DFT results

formula; space group; system; theory; remark; surface formation energy [J/m²]
CSi2; #44; (100) facet, 9.7 Å film; PET-OMat-S (machine-learned potential); -; 1.57
TlNi2S2; #139; (101) facet, 7.1 Å film; DFT-LDA; doubtful: it includes the strain energy of another functional's geometry; 0.63
β-GaInO3; -; (100) facet, 19.0 Å film; SCAN; doubtful: it includes the strain energy of another functional's geometry; 0.59
vacancy-ordered double perovskite PtK2Br6; -; (111) facet, 6.1 Å film; PW91; doubtful: it includes the strain energy of another functional's geometry; 0.06
wurtzite MgTe; -; (11-20) facet, 9.1 Å film; DFT (PBEsol); -; 0.33
ordered Ga0.5Al0.5As0.5Sb0.5; #156; (11-20) facet, 8.5 Å film; PET-MAD-S 1.6 (machine-learned potential); -; 0.52
B2 FeCo; -; (110) facet, 11.9 Å film; EAM (force field); -; 1.75
zinc-blende CdS; -; (110) facet, 10.4 Å film; DFT (PBEsol); -; 0.43
CoIrSi2; #4; (001) facet, 13.9 Å film; MACE-MPA-0 (machine-learned potential); -; 1.70
Heusler TiCo2Sn; Fm-3m; (110) surface, 4.3 Å film; DFT-LDA; doubtful: it includes the strain energy of another functional's geometry; 1.85
NiCoFe; #12; (100) facet, 6.0 Å film; DFT (PBEsol); -; 2.32
Mo3Ti2; #12; (100) facet, 12.7 Å film; DFT-LDA; doubtful: it includes the strain energy of another functional's geometry; 2.61
Ga3AsSb2; #44; (010) facet, 19.0 Å film; DFT (PBE); doubtful: it includes the strain energy of another functional's geometry; 0.44
Ni3Pt; #15; (001) facet, 5.5 Å film; MEAM (force field); -; 1.93
ordered AlP0.5As0.5; #160; (11-20) facet, 4.0 Å film; DFT-LDA; doubtful: it includes the strain energy of another functional's geometry; 0.79
RuMo; #221; (110) facet, 8.8 Å film; PET-OMat-S (machine-learned potential); doubtful: the cells may differ in a second way, such as a distortion that only some of them made, so their differences needn't come from the stated change; 1.56